First-principles data

Compound; Space group; Case; Functional; Remark; Result
cubic perovskite strontium metasilicate; -; nitrogen at the oxygen position (NO), in the growth that favours it most; r²SCAN with HSE06 band edges; -; "E_f(q = +1, EF = E_VBM) 1.11 eV; E_f(q = 0, EF = E_VBM) 2.42 eV; E_f(q = -1, EF = E_VBM) 4.59 eV"
monoclinic BaCr(PO₄)₂(001) surface; #12; half a plane of Ba termination above O; r2SCAN; -; surface energy γ 0.8 J/m^2
tetragonal Ba₂ZnO₂F₂(001) surface; #139; F termination above Ba, from the bulk band edges; HSE06; -; CBM depth below vacuum 0.0 eV
zinc-blende gallium arsenide; -; tin-nitrogen pair (SnGa–NAs); r2SCAN; -; E_rel (lowest found at r = 4.7 Å, q = +1, zero at the nearest pair) -0.03 eV
Li2Ti6O13; C2/m; C on O's site, site 4i at 0.3 0 0.57; HSE06; further charges may be stable; "trap level Et − Ev (2-/4+) 3.29 eV; trap depth Ec − Et (2-/4+) 1.34 eV"
monoclinic Zn₂MoO₄(SeO₃); #4; (101) facet, O termination above O, Se (out of MoOSe), MoO (out of MoOSe), 2 O, ZnO₂ and Zn; r2SCAN; -; "energy of filled surface states above the top of the valence band 0.57 eV; mean in-plane tensile surface stress 0.2 N/m"
GeSeS; P21/c; F on Se's site; r²SCAN+rVV10 with HSE06 band edges; -; "number of unpaired electrons (q = +1) 0.00; number of unpaired electrons (q = 0) 1; number of unpaired electrons (q = -1) 0.00"
YbTl; Pm-3m; (111) surface, ending in half a plane of Tl over Yb; r2SCAN; -; outward relaxation of surface Tl atoms relative to the slab center -0.09 Å
SrMg2As2; P-3m1; Li on Mg's site, in the growth that favours it most; r²SCAN+rVV10 with HSE06 band edges; -; "E_f(q = 0, EF = E_VBM) 0.88 eV; E_f(q = -1, EF = E_VBM) 0.93 eV"
orthorhombic ZnMoTeO₆; #18; nitrogen at the oxygen position (NO), site 4c at 0.24 0.18 0.21; DD-RSH-CAM; -; "trap level Et − Ev (2+/3+) 1.91 eV; trap depth Ec − Et (2+/3+) 3.11 eV; trap level Et − Ev (-/0) 2.00 eV; trap depth Ec − Et (-/0) 3.02 eV"
Lu₀.₇₅Ti₀.₂₅B₂; #191; configurationally random alloy; r2SCAN; -; formation enthalpy -0.8 eV atom⁻¹
tetragonal AgCd₂GaS₄(101) surface; #121; half a plane of Ag termination above S, from the bulk band edges; HSE06; -; CBM depth below vacuum 4.3 eV
α-Y₂TiO₅; -; native oxygen interstitial (Oᵢ); r²SCAN with HSE06 band edges; -; "number of unpaired electrons (q = +1) 1; number of unpaired electrons (q = 0) 0.00; number of unpaired electrons (q = -2) 0.00"
CdTe; -; C migration by the interstitial mechanism, zinc-blende, charge 0, unpaired electrons: 2; r2SCAN; "If the spin changes on the way, to 0 unpaired electrons, the barrier in r2SCAN could be as low as 0.78 eV; If the spin changes on the way, to 0 unpaired electrons, the barrier in HSE06 could be as low as 0.80 eV; this method missed its lab check"; 3D migration barrier 0.98 eV
Sr3WN4; Pmn21; W on Sr's site, site 4b at 0.24 0.33 0.5; HSE06; further charges may be stable; "trap level Et − Ev (3+/4+) 1.16 eV; trap depth Ec − Et (3+/4+) 1.97 eV; trap level Et − Ev (2+/3+) 1.28 eV; trap depth Ec − Et (2+/3+) 1.85 eV; trap level Et − Ev (+/2+) 2.22 eV; trap depth Ec − Et (+/2+) 0.91 eV"
Bi2W2O9; Pbcn; interstitial W; HSE06; further charges may be stable; "trap level Et − Ev (+/2+) 2.78 eV; trap depth Ec − Et (+/2+) 0.79 eV"
tetragonal Sc₅Co₄Ni(100) surface; #123; 5 Sc termination above Co₄Ni and, on the other side, Co₄Ni termination above 5 Sc; r2SCAN; -; "mean surface excess energy per unit area 2.07 J/m^2; average of the principal surface stresses (mean of both faces, tension positive) 0.7 N/m"
Ba7CaIr2O12; R32; (10-11) surface, ending in O over 2 Ba, from the bulk band edges; HSE06; The ionisation energy lies outside the usual range, so it may be wrong; CBM depth below vacuum 1.0 eV
Gd0.25Bi0.75VO4; I41/amd; random alloy; r2SCAN; -; "mean nearest-neighbor Gd–O bond distance 2.41 Å; mean nearest-neighbor Bi–O bond distance 2.45 Å"
tetragonal ZrFe₄P₂; #136; La at infinite dilution; r2SCAN; "it replaces Zr; with a chemical potential of -2.09 eV for the replaced atom"; E_sol relative to the pure solute element -1.13 eV
Ba0.743Ca0.257F2; Fm-3m; random alloy; r2SCAN; -; V/N 18 Å^3/atom
tetragonal platinum(II) sulfide (PtS); #84; oxygen at the sulfur position (OS), in the growth that favours it most; r²SCAN with HSE06 band edges; -; E_f(q = 0, EF = E_VBM) 0.90 eV
Ag2PdF6; P42/mnm; (101) surface, ending in AgF over F, from the bulk band edges; HSE06; -; CBM depth below vacuum 5.7 eV
Ca4GeP4; P42/nmc; Ge on Ca's site; r²SCAN with HSE06 band edges; further charges may be stable; "trap level Et − Ev (0/2+) 0.45 eV; trap depth Ec − Et (0/2+) 0.35 eV"